First-principles data

the gas-phase ion-pair formation e⁻ + TaCl3I → TaCl3⁺ + I⁻ + e⁻ by CCSD(T)//ωB97X-D3(BJ) (remark: not checked against measurements) -> thermochemical threshold at 0 K 7.48 eV
the gas-phase dissociative ionization e⁻ + Pt(O2CH)2 → Pt(O2CH)⁺ + O2CH + 2 e⁻ by r2SCAN-D4//ωB97X-D3(BJ) (remark: not checked against measurements) -> thermochemical threshold at 0 K 13.17 eV
the gas-phase dissociative electron attachment e⁻ + RuO2F2 → RuO2F⁻ + F by CCSD(T)//ωB97X-D3(BJ) (remark: not checked against measurements; some of this molecule's thresholds have a large triples correction) -> thermochemical threshold at 0 K 0.00 eV
NH₃⁺ + Mo(CO) + 2e⁻ fragmentation channel of gas-phase Mo(CO)(NH₃) under electron impact by r2SCAN-D4//ωB97X-D3(BJ) (remark: not checked against measurements) -> thermochemical threshold at 0 K 11.08 eV
gas-phase ion-pair formation e⁻ + GeMe3(iPr) → GeMe2(iPr)⁺ + CH3⁻ + e⁻ by r2SCAN-D4//ωB97X-D3(BJ) (remark: not checked against measurements) -> thermochemical threshold at 0 K 9.54 eV
the gas-phase dissociative electron attachment e⁻ + B(OMe)3 → B(OMe)2 + OCH3⁻ by r2SCAN-D4//ωB97X-D3(BJ) (remark: not checked against measurements) -> thermochemical threshold at 0 K 4.01 eV
gas-phase reaction e + CrS → S⁺ + Cr + 2e by ωB97M-V//ωB97X-D3(BJ) (remark: not checked against measurements; spin-contaminated) -> thermochemical threshold at 0 K 13.49 eV
gas-phase dissociative ionization e⁻ + SiEt(OMe) → Si(OMe) + C2H5⁺ + 2 e⁻ by r2SCAN-D4//ωB97X-D3(BJ) (remark: not checked against measurements) -> thermochemical threshold at 0 K 10.98 eV